Computed values

rev-vdW-DF2 on r2SCAN+rVV10 geometries run on one Na atom on a freestanding ML h-BN membrane with a single N-site vacancy (V_N) (remark: not checked against measurements) finished: penetration barrier from above, relative to the landing site = 4.75 eV, bottom-to-top penetration barrier (Eb) from the as-landed adsorbed state = 4.75 eV
HSE06 on r2SCAN geometries run on amorphous InGaZnO4, In atom (bonded to 5 O; 2.93 Å from the defect) at an O vacancy (charge 0; the missing O was bonded to 1 In, 1 Ga and 2 Zn; nearest metals Zn at 1.5 Å, Ga at 2.0 Å, Zn at 2.3 Å, In at 2.9 Å and Ga at 3.3 Å) (remark: such values missed their lab check, which had only other elements; a learned potential made the glass) finished: ¹¹⁵In NQCC (C_Q) = 246 MHz
rev-vdW-DF2 run on Al(CH₃)Cl_ads on tungsten (110) (remark: this method missed its lab check; a bond is so stretched that an adsorbate may be little more than its pieces; some starts fell apart, so it may be short-lived) finished: formation energy relative to Al(s), CH₄(g), HCl(g) and H₂(g) = -2.43 eV
HSE06 ΔSCF on r2SCAN geometries run on amorphous InGaZnO_x (In/Ga/Zn molar ratio 4/1/1), O atom (neighbours Zn at 1.94 Å (which has 5 O), In at 2.04 Å (6 O), In at 2.05 Å (5 O); 3.16 Å from the defect) at an O vacancy (charge 0; the missing O was bonded to 3 In and 1 Zn; nearest metals In at 1.9 Å, In at 2.0 Å, In at 2.4 Å, Zn at 2.7 Å and Ga at 3.6 Å) (remark: not checked against measurements; a learned potential made the glass; it may ionize in a larger cell) finished: XPS chemical shift ΔEb of the O 1s level relative to its mean in the defect-free film = -0.84 eV
dielectric-dependent range-separated hybrid r2SCAN run on Ta_W in free-standing monolayer 2H-WTe₂ (remark: such values missed their lab check) finished: (0/-1) level relative to the valence band maximum = 0.67 eV, (0/-1) level's depth below the conduction band minimum = 1.23 eV, vacuum-referenced (0/-1) charge transition level = -4.53 eV
rev-vdW-DF2 run on formation of cyclo[CH₂CH₂CH₂CH₂CH]* and H* from cyclo[CH₂CH₂CH₂CH₂CH₂]* on the Ir(111) facet (remark: this method missed its lab check) finished: Ea from the adsorbed reactant = 0.61 eV, apparent activation barrier, referenced to the gas-phase reactant = -0.02 eV
DFT (r2SCAN) run on InGaZnO4 (R3m) with Ti on 25% of the In sites (3.1×10²¹ cm⁻³), crystal with Ga and Zn in separate layers, periodic array of neutral dopants, at the undoped r2SCAN lattice, no spin-orbit coupling (remark: the same calculation in HSE06 missed its lab check; dopant states pin the Fermi level, so the carrier count is an estimate) finished: Fermi level relative to the valence band maximum = 2.711 eV, increase in the optical gap ΔEg,opt = 0.969 eV
ωB97M-V//ωB97X-D3(BJ) run on unimolecular decomposition of the isolated SnCl₃(NH₂) cation to SnCl₃ + NH₂⁺ (remark: not checked against measurements) finished: dissociation energy at 0 K = 4.42 eV
ωB97M-V//ωB97X-D3(BJ) run on gas-phase ion-pair formation e⁻ + Sn(CH2SiMe3)Cl3 → SnCl3⁻ + CH2SiMe3⁺ (rearranged) + e⁻ (remark: not checked against measurements) finished: 0 K thermochemical limit for the reaction = 5.29 eV
LAK on r2SCAN geometries run on SiGe (F-43m) with In on 3.12% of the Ge sites (7.3×10²⁰ cm⁻³), ordered alloy, periodic array of neutral dopants, at the undoped r2SCAN lattice, no spin-orbit coupling (remark: not checked against measurements) finished: height of the valence-band maximum (VBM) above the Fermi energy = 0.265 eV, EC − EF = 1.261 eV
hybrid DFT (HSE06) run on beta-Si3N4 (P63/m), interstitial H next to interstitial H, charge -1, spin 1/2, about Cs symmetry, nucleus: N with 3 Si at 1.71 to 1.75 Å, 1.75 Å from the atom with the most spin, mean of 2 alike, the lower in isotropic coupling's size of 2 such (remark: this charge is never the stable one) finished: smallest-magnitude principal value of the ¹⁴N hyperfine tensor = 10.1 MHz, ¹⁴N HFC principal value Aii (second largest in magnitude) = 10.2 MHz, ¹⁴N HFC tensor principal value of greatest magnitude = 13.6 MHz, core polarisation term of the ¹⁴N isotropic HFCC = -0.62 MHz
HSE06-D3(BJ)//r2SCAN+rVV10 run on HfF₄(100) with a single HfF₄ unit added, reaction Hf* + NH3(g) → Hf(NH3)* at the added Hf atom (originally bonded to 6 F), A = 1.52 nm² per surface cell (remark: not checked against measurements) finished: energy of reaction for ligand uptake = -1.61 eV